DFT results

SCAN+rVV10 predicts that a neutral Pd vacancy in Ti-Ru-Pd compound Ti8Ru3Pd (P4/mmm, no. 123) (48-atom cell, μi = μi(pure element)) (remark: doubtful: it includes the strain energy of another functional's geometry) has a formation energy of 2.69 eV.

GGA-PBEsol gives a neutral Si vacancy (site 2 of 2) in Mg3Y2Si3N8 (Pm) (32-atom cell) a net spin moment of the cell of 2 μB and a largest spin moment on one atom of 0.478 μB.

GGA-PBEsol gives the (0 0 1) facet of Hf-Co-Ni compound Hf2CoNi6 (C2/m, no. 12) (film thickness 17.8 Å) a work function of 5.00 eV.

PBEsol+D3 predicts that the (1 0 0) facet of KInTe2 (potassium indium telluride) (I4/mcm, no. 140) (film thickness 8.6 Å) has an electron affinity of 3.77 eV.

HSE predicts that the Ta-Ru compound Ta8Ru (I4/mmm, no. 139) has a density of states within about 0.2 eV of the Fermi level of 0.725 states/eV per atom.

HSE predicts that B-site S (next to 1 B and 2 C) in YB2C (Pbam, no. 55) (sublattice concentration 1/16) has a substitution energy of 2.86 eV.

GGA-PBEsol predicts that a neutral In vacancy (site 7 of 7) in In7AsSb6 (R3m) (42-atom cell, from the pure elements) has a formation energy of 2.36 eV.

GGA-PBEsol gives the (0 0 1) facet of Pd-Au-In compound Pd8AuIn2 (Immm, no. 71) (film thickness 18.0 Å) a surface energy of 1.63 J/m2.

r²SCAN gives NaLiH2Se2 (Pnn2) a static dielectric constant of 6.7.

GGA-PBEsol gives Fe-site Zn in V-Fe compound V3Fe (Pm-3n, no. 223) (sublattice concentration 1/8) a substitution energy of 0.70 eV.

rVV10 predicts that PbSi2Ge3 (C2221) has a formation energy of 0.17 eV/atom.

r²SCAN gives the (1 1 0) facet of Zr-Ni-Al compound ZrNi5Al4 (P4/mmm, no. 123) (film thickness 4.1 Å) (remark: doubtful) a density of states within about 0.2 eV of the Fermi level of 0.578 states/eV per atom.

DFT-LDA gives the (100) surface of IrPt4Pd3 (I4/mmm) (5.8 Å film) (remark: doubtful) a density of states within about 0.2 eV of the Fermi level of 1.904 states/eV per atom.

HSE gives S-site Bi (site 2 of 3) in Sr2SiS4 (P21/m, no. 11) (sublattice concentration 1/16) a lattice constant a of 6.669 Å, a lattice constant b of 6.739 Å, a lattice constant c of 8.346 Å, a mean distance from the doped site to its nearest neighbour of 2.578 Å and a change in volume per atom of 3.570 %.

HSE gives the ordered ZnS0.25Se0.75(11-20) surface (P3m1, no. 156) (film thickness 3.9 Å) a calculated smallest direct gap of 3.850 eV.

revTPSS predicts that Ru2Ni3Al3Si2 (ruthenium nickel aluminum silicide) (Amm2, no. 38) (remark: doubtful: it includes the strain energy of another functional's geometry) has a formation energy of -0.69 eV/atom.

SevenNet-l3i5 (machine-learned potential) predicts that the (10-10) facet of Er-Ni-Al compound ErNiAl (P-62m, no. 189) (film thickness 6.0 Å) has a surface energy of 1.15 J/m2.

r²SCAN predicts that a neutral Al vacancy (site 3 of 3) in Cu-Al compound CuAl5 (P-6m2, no. 187) (24-atom supercell) has a density of states within about 0.4 eV of the Fermi level of 0.384 states/eV per atom.

SevenNet-0 (machine-learned potential) predicts that Zn3CdGe4N8 (P1, no. 1) has a shear modulus (Hill average) of 75.10 GPa, a Young's modulus (Hill average) of 194.2 GPa, a highest zone-centre vibration of the computed cell of 731.3 cm⁻¹, an energy of mixing from ZnGeN2 and CdGeN2 in the Pna21 structure of 17.64 meV/atom, a Poisson's ratio (Hill average) of 0.293 and a longitudinal speed of sound in a polycrystal of 6.511 km/s.

HSE gives the (1 0 0) facet of CaAl2Se4 (calcium aluminum selenide) (I422, no. 97) (film thickness 3.7 Å) a mean distance to the nearest neighbour of 2.493 Å, a distance between the film's outermost nuclei of 2.342 Å and a shortest distance between two atoms of 2.398 Å.

MS0 gives Ca4Mg4Si3Ge (I4mm, no. 107) (remark: doubtful: it includes the strain energy of another functional's geometry) an energy of mixing from CaMgGe and CaMgSi in the P4/nmm structure of 0.463 meV/atom.

MACE-MPA-0 (machine-learned potential) gives Sc2NiAs (scandium nickel arsenide) (Amm2, no. 38) a bulk modulus of 100 GPa.

HSE gives a neutral Ga vacancy (site 6 of 7) in Ga7P2As2Sb3 (Cm, no. 8) (42-atom supercell) a calculated gap between filled and empty levels of 0.000 eV.

HSE gives As substituting for Bi in Zr6CuBi2 (P31m) (1 in 6) a substitution energy of -1.39 eV.

r2SCAN+rVV10 predicts that the (0 1 0) facet of CsAuSe3 (cesium gold selenide) (C2/c, no. 15) (film thickness 13.1 Å) has an ionization potential of 5.35 eV.

GGA-PBEsol gives TmPtP (thulium platinum phosphide) (P-6m2, no. 187) a density of states within about 0.2 eV of the Fermi level of 3.432 states/eV per atom, a mean Fermi velocity of 0.823 10⁵ m/s, a spin polarisation near the Fermi level of -87.50 % and a largest spin moment on one atom of 1.404 μB.

HSE gives the (110) surface of TaMn2Si (Fm-3m) (8.2 Å film) (remark: doubtful: it includes the strain energy of another functional's geometry) a surface energy of 1.39 J/m2.

r²SCAN gives the (1 1 0) facet of Mg-Au-Ag compound Mg2AuAg (Fm-3m, no. 225) (film thickness 6.9 Å) (remark: doubtful) a density of states within about 0.2 eV of the Fermi level of 0.380 states/eV per atom.

r²SCAN gives the (010) surface of MgRuGa2 (P21/c) (7.4 Å film) a work function of 4.49 eV.

PET-OMat-S (machine-learned potential) gives Sr2Au2Sb (Immm) a formation energy of -0.80 eV/atom.

r²SCAN predicts that Ba2LaYSe4 (barium lanthanum yttrium selenide) (P2/m, no. 10) has a density of states within about 0.4 eV of the Fermi level of 0.398 states/eV per atom.

PBEsol0 predicts that Mg25Sn2Te27 (magnesium tin telluride) (Imm2, no. 44) (pair arrangement: intermediate) (remark: doubtful: it includes the strain energy of another functional's geometry) has an interaction energy of the pair (negative for attraction) of -0.058 eV.